Computed values

C6H18N4O4 (P21/c, No. 14) / r2SCAN+rVV10 shifted to the HSE06 gap / energy at which direct absorption first reaches 1 per micrometre 7.14 eV / computed optical absorption onset relative to E_g 0.12 eV / energy at which direct absorption first reaches 10 per micrometre 7.24 eV / direct optical absorption coefficient α at λ = 589 nm 0.00 per μm / ideal PCE at 0.5 μm absorber thickness (direct transitions only) 0.0 %
rubidium promethium dysprosium oxide (Rb3Pm2DyO6) (C2/m, No. 12) / r2SCAN shifted to the HSE06 gap (remark: 4f levels left out) / energy at which direct absorption first reaches 1 per micrometre 5.02 eV / computed optical absorption onset relative to E_g 0.09 eV / energy at which direct absorption first reaches 10 per micrometre 5.35 eV / direct optical absorption coefficient α at λ = 589 nm 0.00 per μm / ideal PCE at 0.5 μm absorber thickness (direct transitions only) 0.0 %
cesium lithium cadmium oxide (CsLiCdO2) (C2/m, No. 12) / r2SCAN shifted to the HSE06 gap / energy at which direct absorption first reaches 1 per micrometre 3.01 eV / computed optical absorption onset relative to E_g 0.11 eV / energy at which direct absorption first reaches 10 per micrometre 3.94 eV / direct optical absorption coefficient α at λ = 589 nm 0.00 per μm / ideal PCE at 0.5 μm absorber thickness (direct transitions only) 4.3 %
Cu1 O8 Se2 Sr1 (P-1, No. 2) / r2SCAN shifted to the HSE06 gap / energy at which direct absorption first reaches 1 per micrometre 4.26 eV / computed optical absorption onset relative to E_g 0.06 eV / energy at which direct absorption first reaches 10 per micrometre 5.76 eV / direct optical absorption coefficient α at λ = 589 nm 0.00 per μm / ideal PCE at 0.5 μm absorber thickness (direct transitions only) 0.0 %
Li2Fe(CO3)2 (P21/c) / r2SCAN+U shifted to the HSE06 gap / energy at which direct absorption first reaches 1 per micrometre 5.67 eV / computed optical absorption onset relative to E_g 1.42 eV / energy at which direct absorption first reaches 10 per micrometre 6.59 eV / direct optical absorption coefficient α at λ = 589 nm 0.00 per μm / ideal PCE at 0.5 μm absorber thickness (direct transitions only) 0.0 %
yttrium scandium tungsten nitride (YScW2N6) (C2/c, No. 15) / r2SCAN shifted to the HSE06 gap / energy at which direct absorption first reaches 1 per micrometre 3.06 eV / computed optical absorption onset relative to E_g 0.10 eV / energy at which direct absorption first reaches 10 per micrometre 3.34 eV / direct optical absorption coefficient α at λ = 589 nm 0.00 per μm / ideal PCE at 0.5 μm absorber thickness (direct transitions only) 3.7 %
calcium magnesium titanium oxide (CaMgTi2O6) (R3, No. 146) / r2SCAN shifted to the HSE06 gap / energy at which direct absorption first reaches 1 per micrometre 5.28 eV / computed optical absorption onset relative to E_g 0.02 eV / energy at which direct absorption first reaches 10 per micrometre 5.36 eV / direct optical absorption coefficient α at λ = 589 nm 0.00 per μm / ideal PCE at 0.5 μm absorber thickness (direct transitions only) 0.0 %
K2FeF4 (I4/mmm) / r2SCAN+U shifted to the HSE06 gap / energy at which direct absorption first reaches 1 per micrometre 6.09 eV / computed optical absorption onset relative to E_g 2.51 eV / energy at which direct absorption first reaches 10 per micrometre 6.70 eV / direct optical absorption coefficient α at λ = 589 nm 0.00 per μm / ideal PCE at 0.5 μm absorber thickness (direct transitions only) 0.0 %
K2Co(SeO4)2·2H2O (P-1, No. 2) / r2SCAN+U shifted to the HSE06 gap / energy at which direct absorption first reaches 1 per micrometre 5.31 eV / computed optical absorption onset relative to E_g 0.69 eV / energy at which direct absorption first reaches 10 per micrometre 5.85 eV / direct optical absorption coefficient α at λ = 589 nm 0.00 per μm / ideal PCE at 0.5 μm absorber thickness (direct transitions only) 0.0 %
Ge1 Nb1 O12 P3 (R3c, No. 161) / r2SCAN shifted to the HSE06 gap / energy at which direct absorption first reaches 1 per micrometre 4.90 eV / computed optical absorption onset relative to E_g 0.14 eV / energy at which direct absorption first reaches 10 per micrometre 5.18 eV / direct optical absorption coefficient α at λ = 589 nm 0.00 per μm / ideal PCE at 0.5 μm absorber thickness (direct transitions only) 0.0 %
NaLiMnO3 (C2/m) / r2SCAN+U shifted to the HSE06 gap / energy at which direct absorption first reaches 1 per micrometre 3.82 eV / computed optical absorption onset relative to E_g 0.17 eV / energy at which direct absorption first reaches 10 per micrometre 3.97 eV / direct optical absorption coefficient α at λ = 589 nm 0.00 per μm / ideal PCE at 0.5 μm absorber thickness (direct transitions only) 0.2 %
potassium thallium fluoride (K3TlF4) (Amm2, No. 38) / r2SCAN shifted to the HSE06 gap + SOC / energy at which direct absorption first reaches 1 per micrometre 4.29 eV / computed optical absorption onset relative to E_g 0.04 eV / energy at which direct absorption first reaches 10 per micrometre 4.86 eV / direct optical absorption coefficient α at λ = 589 nm 0.00 per μm / ideal PCE at 0.5 μm absorber thickness (direct transitions only) 0.0 %